Calculated properties

With MVS, we obtain for CdInN in P4/nmm a density of states within about 0.2 eV of the Fermi level of 0.128 states/eV per atom. Calculations on IrCuAl2 in Cmme (-1.6% uniaxial strain along [010]) with PBEsol yield a density of states within about 0.2 eV of the Fermi level of 0.086 states/eV per atom, an energy relative to the unstrained cell of 3.248 meV/atom and a uniaxial stress, positive in tension of -4.933 GPa. Calculations on Nd2MnReSn2 in P-4m2, tetragonal (external pressure of 4.5 GPa) with MVS (remark: doubtful) yield a density of states within about 0.2 eV of the Fermi level of 0.747 states/eV per atom, a spin polarisation near the Fermi level of 17.10 % and a largest spin moment on one atom of 3.766 μB. Calculations on Rb2In2PbSn in P4mm, tetragonal with r²SCAN+D3(BJ) (remark: doubtful) yield a density of states within about 0.2 eV of the Fermi level of 0.184 states/eV per atom.